Computed values

r2SCAN with HSE06 band edges predicts that the Co_Cd defect in zinc-blende CdS (F-43m, no. 216) (remark: a further charge may be stable; this method missed its lab check) has a highest stable defect charge state of 1 e and a lowest stable net charge of 0.00 e.
r²SCAN gives an O atom (bonded to 1 In and 2 Ga at 1.80 to 2.12 Å) in In-Ga-Zn oxide (amorphous, 3:1:1 metal atomic ratio) (pristine structure from quench run 1) (remark: such values missed their lab check; a learned potential made the glass) a ¹⁷O QCC (C_Q) of 5.73 MHz and an asymmetry parameter of the nuclear quadrupole interaction of 0.07.
r²SCAN predicts that W replacing Al at the (112)[1-10] STGB in θ-CuAl2 (substitutional at the most open Al site, one solute per 0.83 nm²) (remark: not checked against measurements) has a segregation energy from substitutional solution in the CuAl2 bulk (negative when the solute is bound) of -0.08 eV.
RPBE on rescaled PBEsol geometries gives the [01-1] step (for a miscut toward (111)) on the (211) surface of Mo (Im-3m, no. 229) (vicinal model: unreconstructed (533), single-height steps, terrace width = 14.4 Å) (remark: the same calculation in r2SCAN+rVV10 missed its lab check; not converged with the slab's thickness or the k-mesh; depends on the convention for the terraces' area, here their perpendicular projection) an energy to form one repeat length of step edge of 303 meV and a ledge energy per unit length of 67.6 meV/Å.
scalar-relativistic LDA gives the Xe + Re system (two neutral atoms in free space) (lowest potential curve found, separated-atom asymptote set to zero) (remark: not checked against measurements; lacks spin-orbit coupling, which matters here) a potential energy of interaction with the atoms 2 Å apart of 5.092 eV, a potential energy of interaction with the atoms 2.2 Å apart of 2.360 eV, a potential energy of interaction with the atoms 2.4 Å apart of 1.040 eV, a potential energy of interaction with the atoms 2.6 Å apart of 0.442 eV, a potential energy of interaction with the atoms 2.8 Å apart of 0.168 eV and a potential energy of interaction with the atoms 3 Å apart of 0.029 eV.
scalar-relativistic r2SCAN predicts that the Au + Bi system (two neutral atoms in free space) (lowest electronic state obtained, classical binary collision, repulsive part of the potential only, energy in the centre-of-mass frame) (remark: not checked against measurements) has a diffusion cross section at 100 eV of 6.23 Å², a diffusion cross section at 300 eV of 4.19 Å², a diffusion cross section at 1000 eV of 2.47 Å² and a diffusion cross section at 3000 eV of 1.43 Å².
optB88-vdW//rev-vdW-DF2 predicts that the reaction Al(N(CH3)2)* + H* → Al* + HN(CH3)2* on Al-terminated γ-TiAl(110) (remark: the same calculation in rev-vdW-DF2 missed its lab check) has an activation barrier with respect to the separately adsorbed reactants of 1.65 eV.
r²SCAN gives an O atom (bonded to 3 In; 3.34 Å from the defect) at interstitial H (charge -1; as H on metal; nearest metals Ga at 1.6 Å, Zn at 1.7 Å, In at 3.3 Å, Ga at 3.4 Å and In at 3.4 Å) in amorphous InGaZnO4 of low density (5.24 g/cm³) (remark: not checked against measurements; a learned potential made the glass; usually not the lowest form at this charge; without the cell's charged background, about 0.2 eV higher per unit of positive charge; with the core hole its sign may differ) an initial-state ΔBE(O 1s) vs. the O mean in the defect-free film of -0.31 eV and an initial-state contribution to the O 1s binding energy shift, referenced to the same atom with no defect present of 0.02 eV.
HSE06 on r2SCAN geometries gives an O atom (bonded to 4 In; 3.30 Å from the defect) at an O vacancy (charge 0; the missing O was bonded to 1 In and 3 Zn; nearest metals In at 1.5 Å, Zn at 1.7 Å, Zn at 2.4 Å, Zn at 2.4 Å and In at 3.4 Å) in amorphous In-Zn oxide (In:Zn = 1:1) (remark: such values missed their lab check; a learned potential made the glass) a ¹⁷O QCC (C_Q) of -2.12 MHz.
harmonic transition-state theory on optB88-vdW//rev-vdW-DF2 gives the reaction Ir(C2H5)(CO)3* + H* → Ir(CO)3* + C2H6* on Al/Ir-terminated IrAl(110) (remark: the same calculation in rev-vdW-DF2 missed its lab check on barriers) a 200 °C forward rate constant per site at unit coverages, log10(k/s⁻¹) of 1.7, a 300 °C forward rate constant per site at unit coverages, log10(k/s⁻¹) of 3.6, a 400 °C forward rate constant per site at unit coverages, log10(k/s⁻¹) of 4.9 and a log10 of the site-normalized backward rate constant in s⁻¹ at unit coverages, 300 °C of 1.4.
r2SCAN+rVV10 gives an inhibitor layer of ethanol (bound by EtOH → C2H5O* + H*, opening a bond of the surface) on amorphous Si3N4 with 4.3 NH2 and 4.3 NH per nm² (1.16 nm² cell, 0.9 molecules per nm²) (remark: one patch of a glass that a learned potential made; sensitive to the site; the slab has a lower form; this layer may not form) a fraction of surface area covered by the molecules' vdW spheres of 0.20, a widest opening diameter of 8.1 Å and a ⟨z_top⟩ of the adsorbed molecules relative to the surface of 3.1 Å.
r2SCAN ΔSCF gives the Ge_N defect in AlN (charge -1, atom: N with 4 Al at 1.85 to 1.90 Å, 3.2 Å from the defect) (remark: such values missed their lab check) a N 1s XPS chemical shift relative to the defect-free host of -0.72 eV, an initial-state contribution to the N 1s core-level shift relative to the perfect crystal of -0.66 eV and a ΔEB(N 1s) due to final-state effects (vs. the pristine host) of -0.06 eV.